Simulation summary

Calculations on PdMoTe4 (P-3m1) (on the lattice of PtMoTe4) with rev-vdW-DF2 yield an average DOS within approximately ±0.2 eV of the Fermi level of 0.659 states/eV per atom.